Simulation summary

crystal & system & method & remark & d_min(Zr–O) [Å] & maximum bond distance r_max(Zr–O) [Å] & Zr–N bond length to the adsorbate [Å] \\
\hline
bare (-111) surface of monoclinic ZrO2 & surface Zr atom (bonded to 6 O, and to N of the adsorbate; 0.8 Å below the adsorbate-free surface's top heavy atom) beside intact adsorbed SiMe3(NHSiMe3), adsorbed at an areal density of 0.75/nm² & r²SCAN+rVV10 & at best metastable, as a reacted form is lower & 2.02 & 2.29 & 2.63 \\